Computed values

ScSbSe2Te, point defect As_Te (next to 3 Sb) in a sheet, on 1 of 6 sublattice sites
functional: PET-MAD-S 1.6 (machine-learned potential)
substitutional energy: 0.24 eV